Computed values

At the r2SCAN level, a largely disordered BeTl/amorphous Al2O3 gate stack, with 7 interfacial O atoms per nm² (remark: a learned potential made the glass; this method failed its lab check) shows an effective gate work function φ_m,eff of 4.305 eV.
At the a dielectric-dependent hybrid+SOC level, the interface of SrTiO3 with BiAl0.25Sc0.75O3, coherently strained to (001)-oriented KTaO3 shows a VBM of SrTiO3 relative to BiAl0.25Sc0.75O3 of -0.434 eV, a computed band gap of SrTiO3 of 3.371 eV and a computed band gap of BiAl0.25Sc0.75O3 of 3.260 eV.
At the r2SCAN+rVV10 with HSE06 band edges level, tetragonal TlInSe2(110) on a zircon-type ZrSiO4(100) substrate shows a VBM of TlInSe2 relative to ZrSiO4 of 4.47 eV.
At the r2SCAN+rVV10 with HSE06 band edges level, TiO2(112) [I41/amd] on a triclinic HfZrO4(001) [baddeleyite (001)] substrate shows a VBM of TiO2 relative to HfZrO4 of 0.03 eV and a CBM of TiO2 relative to HfZrO4 of -1.74 eV.
At the r2SCAN+rVV10 level, Zr(0001) on scheelite-type LiYF4(112) (remark: this method failed a lab check: a work of adhesion's change between two substrates) shows an ideal work of separation of 0.97 J m⁻², an adhesion work (no more than twice the surface energy of the metal) of 0.97 J m⁻² and a Young contact angle θ_Y of 120 °.
According to HSE06+SOC, the interface of InAsSb (Sb content 37.5%) with In0.6875Al0.3125As0.375Sb0.625, coherently strained to (001)-oriented InAs0.625Sb0.375 (remark: a layer has next to no gap) has a CBM of In0.6875Al0.3125As0.375Sb0.625 relative to InAs0.625Sb0.375 of 0.556 eV, a VBM of InAs0.625Sb0.375 relative to In0.6875Al0.3125As0.375Sb0.625 of -0.003 eV, a computed band gap of InAs0.625Sb0.375 of 0.005 eV and a computed band gap of In0.6875Al0.3125As0.375Sb0.625 of 0.558 eV.
According to r2SCAN+rVV10, Pm-3m ScRh3(110) on I-42d ZnGeAs2(110) (remark: this method failed a lab check: work of separation) has an ideal work of separation of 3.34 J m⁻².
At the r2SCAN+rVV10 level, the cubic GaSb(110)/cubic Dy2O3(110) interface shows an ideal work of separation of 0.58 J m⁻², a minimum atom–atom distance between film and substrate of 1.88 Å and an interface dipole of 1.35 eV.
At the r2SCAN+rVV10 level, the tetragonal TiAl(101)/orthorhombic Ca3VN3(010) interface shows a minimum atom–atom distance between film and substrate of 1.98 Å and an interface dipole of 2.72 eV.
According to r2SCAN+rVV10 with HSE06 band edges, C2/c CaGa4O7(100) on P42/mnm GeO2(100) has a VBM of CaGa4O7 relative to GeO2 of 0.80 eV and a CBM of CaGa4O7 relative to GeO2 of 1.53 eV.
According to r2SCAN+rVV10 with HSE06 band edges, tetragonal Ga2AsP(112) [zincblende (110)] on a tetragonal AlInP2(100) [zincblende (110)] substrate, coincidence cell 4 (remark: not checked against measurements) has a VBM of Ga2AsP relative to AlInP2 of 0.51 eV and a CBM of Ga2AsP relative to AlInP2 of 0.08 eV.
According to r2SCAN, the Ge(110)/Hf2Ga interface has an interfacial energy per unit area (γ_int) of 0.31 J m⁻².